a-InGaZnO4 (cooling rate 3 K/ps), O atom (bonded to 1 Ga and 2 Zn; 3.98 Å from the defect) at an O vacancy holding one H (charge +1; as H on metal; the missing O was bonded to 2 In and 1 Ga; nearest metals Ga at 1.8 Å, In at 2.0 Å, In at 2.4 Å, Zn at 3.2 Å and Zn at 3.3 Å) by LAK on r2SCAN geometries (remark: such values missed their lab check; a learned potential made the glass) => C_Q (e²qQ/h) of ¹⁷O 4.93 MHz
amorphous SiO2 with 4.1 F per nm², etch step (*O)SiF3 + CF4(g) → *OCF3 + SiF4(g) (CF4 breaking the last Si-O back bond; once the site has reacted with 1 HF), at the Si that starts bonded to F at 1.56, F at 1.57, F at 1.57 and O at 1.61 Å, whose 1.61 Å bond breaks, 1.45 nm² cell by HSE06-D3(BJ)//r2SCAN+rVV10 (remark: one edge is a state of the slab's back; one patch of a glass that a learned potential made; one site of one small amorphous model; the surface is metastable, as it has a lower form) => lowest unoccupied orbital energy ε_LUMO of the slab relative to E_vac (post-step, any volatile product removed) -2.20 eV